compound & symmetry & theory & calculated band gap [eV] \\
\hline
BiBaNa & P-62m & HSE & 0.84 \\